Formula & Symmetry & Case & Theory & Remark & Result \\
\hline
4H-silicon carbide & - & Pt atom occupying a Si lattice site, 4H polytype, charge +1, spin 1/2, on the hexagonal site of Si, about Cs symmetry & PBEsol on HSE06 geometries & - & net spin on all the C atoms 0.56 electrons; net spin on all the Pt atoms 0.27 electrons; net spin on all the Si atoms 0.17 electrons \\
C & Fd-3m & Li on C's site, charge -2, spin 1/2, about C3v symmetry & DD-PBE0 on HSE06 geometries & - & net spin on all the C atoms 0.92 electrons; net spin on all the Li atoms 0.08 electrons \\
rutile tin dioxide & - & C atom occupying an O lattice site, charge +3, spin 1/2, about C1 symmetry & r2SCAN on HSE06 geometries & this charge is never the stable one; a lower, rearranged state exists & net spin on all the C atoms 0.49 electrons; net spin on all the O atoms 0.39 electrons; net spin on all the Sn atoms 0.13 electrons \\
monoclinic zirconium dioxide & P2$_1$/c & pair made of a Ta atom occupying a Zr lattice site and a C atom occupying an O lattice site, charge 0, spin 1/2, on the O site with 4 Zr at a mean 2.21 Å, about C1 symmetry & DD-PBE0 on HSE06 geometries & this charge is never the stable one & net spin on all the C atoms 0.68 electrons; net spin on all the O atoms 0.20 electrons; net spin on all the Ta atoms -0.01 electrons; net spin on all the Zr atoms 0.12 electrons \\
HfO$_2$ (hafnia) & Pca2$_1$ & pair made of a Ti atom occupying a Hf lattice site and a C atom occupying an O lattice site, charge -1, spin 1/2, on the O site with 3 Hf at a mean 2.10 Å, about C1 symmetry & PBEsol on HSE06 geometries & this charge is never the stable one; the electron may be partly the host's own & net spin on all the C atoms 0.60 electrons; net spin on all the Hf atoms 0.04 electrons; net spin on all the O atoms 0.24 electrons; net spin on all the Ti atoms 0.13 electrons \\
ordered Hf$_{0.5}$Zr$_{0.5}$O$_2$ & Pc & pair made of an Y atom occupying a Zr lattice site and a C atom occupying an O lattice site, polar orthorhombic phase, Hf and Zr in alternate (001) planes, charge 0, spin 1/2, on the O site with 2 Hf and 1 Zr at a mean 2.11 Å, about C1 symmetry & r2SCAN on HSE06 geometries & this charge is never the stable one & net spin on all the C atoms 0.64 electrons; net spin on all the Hf atoms 0.06 electrons; net spin on all the O atoms 0.23 electrons; net spin on all the Y atoms 0.05 electrons; net spin on all the Zr atoms 0.02 electrons \\
Si2N2O & Cmc21 & C on N's site next to C on N's site, charge 0, spin 1, about C1 symmetry & r2SCAN on HSE06 geometries & - & net spin on all the C atoms 1.62 electrons; net spin on all the N atoms 0.15 electrons; net spin on all the O atoms 0.14 electrons; net spin on all the Si atoms 0.10 electrons \\
diamond-cubic germanium & - & pair made of N on a lattice site and C on a lattice site, at the measured lattice, charge -2, spin 1/2, about C1 symmetry & HSE06 & probably depends on the cell's size & net spin on all the C atoms 0.00 electrons; net spin on all the Ge atoms 1.00 electrons; net spin on all the N atoms 0.00 electrons \\